Simulation summary

We ran DFT (r2SCAN) on CuCd2InS4 (Pmn2_1) and found that its ΔHf is -0.72 eV atom⁻¹.
We ran DFT (r2SCAN) on Rh5Si3 (Pbam) and found that its ΔHf is -0.78 eV atom⁻¹.
When Sc3Pd4In (Im-3m) is calculated with DFT (r2SCAN), the calculated density is 7.93 g/cc, the energy relative to competing phases is 60 meV per atom, the atomization energy per atom is 4.70 eV atom⁻¹ and the density of states at the Fermi level is 0.61 per eV per atom.
When the (010) surface of InGaTe3 (Cc) is calculated with HSE06, as a correction to r2SCAN+rVV10, the HSE06 ionization potential of the most stable surface is 5.00 eV and the EA (HSE06) is 3.70 eV.
When KBa2O (Cmme) is calculated with r2SCAN+rVV10, the maximum magnetic moment on an individual atom is 0.07 Bohr magnetons, the μ_0M_s is 0.00 T and the absolute value of the spin polarization at EF is 0.00 %.
When InAlSe2 (I4/mcm) is calculated with r2SCAN+rVV10, the calculated density is 4.96 g/cc, the energy relative to competing phases is -48 meV per atom, the atomization energy per atom is 3.78 eV atom⁻¹ and the density of states at the Fermi level is 0.05 per eV per atom.
We ran DFT (r2SCAN) on La3O3Se (C2/m) and found that its net spin moment is 0.00 μB/atom.
When CrTiO4 (Cmmm) is calculated with r2SCAN+U, the ΔHf is -2.64 eV atom⁻¹.
When YRh2Si2 (I4/mmm) is calculated with DFT (r2SCAN), the calculated density is 7.17 g/cc, the energy relative to competing phases is -102 meV per atom, the atomization energy per atom is 6.05 eV atom⁻¹ and the density of states at the Fermi level is 0.44 per eV per atom.
When V3W3Si2 (R32) is calculated with DFT (r2SCAN), the volume is 13.7 Å3/atom.
We ran DFT (r2SCAN) on Ga2Te3 (Cc) and found that its shear modulus G is 18 GPa and its elastic modulus (E) is 45 GPa.
When the (111) surface of LaNiAg (Cmcm) (no spin) is calculated with DFT (r2SCAN), the specific surface energy is 0.88 J/m^2.
We ran revTPSS on MnFeB (Fmmm) and found that its net spin moment is 0.99 μB/atom.
We ran r2SCAN+D4 on Ho3AlC3 (Pnma) and found that its volume is 15.2 Å3/atom.
When Ca3CePt4 (Pm) is calculated with DFT (r2SCAN), the incompressibility is 75 GPa.
When NiTiTe2 (Pmna) is calculated with r2SCAN+rVV10, the volume is 22.7 Å3/atom.
We ran DFT (r2SCAN) on Mn5Ga2Si (C2/m) and found that its incompressibility is 128 GPa.
We ran hybrid DFT (HSE06) on BaPbF6 (R-3m) and found that its calculated direct band gap is 5.32 eV.
When the (10-10) surface of NiAs-type ScTe (P6_3/mmc) is calculated with r2SCAN+rVV10, the specific surface energy is 0.81 J/m^2.
When Zr35Ti36NbAl36 (R-3m) is calculated with DFT (r2SCAN), the ΔHf is -0.36 eV atom⁻¹.
When YZr3N4 (Pm-3m) is calculated with DFT (r2SCAN), the E_surf for the lowest-energy termination of the most easily formed face in the N-rich limit is 1.22 J/m^2 and the work function of the most stable termination of the lowest-energy surface in the N-rich limit is 1.60 eV.
When Sr2Fe2O5 (Fmmm) is calculated with DFT (r2SCAN), the ΔHf is -2.36 eV atom⁻¹. Measurements on Sr2Fe2O5 (Ima2) find a formation enthalpy of -509.6 kcal/mol (298 K).
When the (111) surface of Ba3SeO6 (C2/m) is calculated with DD-RSH-CAM, as a correction to r2SCAN (remark: about 1.6 eV less on a face of like energy), the ionisation potential of the most stable crystal face calculated with DD-RSH-CAM is 7.12 eV and the electron affinity (EA) from the DD-RSH-CAM hybrid functional is 0.84 eV.
We ran DFT (r2SCAN) on the (10-11) surface of Ni3Ti-type TiPd3 and found that its specific surface energy is 1.98 J/m^2.
We ran r2SCAN+D4 on Sb8Se3 (R-3m) and found that its ΔHf is -0.11 eV atom⁻¹.
We ran DFT (r2SCAN) on Ca2Ni16Ga (R3m) and found that its ΔHf is -0.09 eV atom⁻¹.
We ran hybrid DFT (HSE06) on Gd3GaO6 (Cmc2_1) and found that its calculated direct band gap is 5.47 eV.
We ran DFT (r2SCAN) on the (112) surface of Nb5Ga3 (I4/mcm) and found that its vacuum work function is 3.78 eV.
When CuAl3As2Se2 (P-4m2) is calculated with r2SCAN+rVV10, the calculated direct band gap is 1.35 eV.
When LiLaAl (Pnma) is calculated with DFT (r2SCAN), the calculated density is 3.94 g/cc, the atomization energy per atom is 3.24 eV atom⁻¹ and the density of states at the Fermi level is 0.874 per eV per atom.
We ran r2SCAN+D4 on the (001) surface of ordered ZrSe1.5S1.5 (Pm) and found that its specific surface energy is 0.12 J/m^2.
We ran DFT (r2SCAN) on pyrochlore Bi2Ir2O7 and found that its net spin moment is 0.00 μB/atom.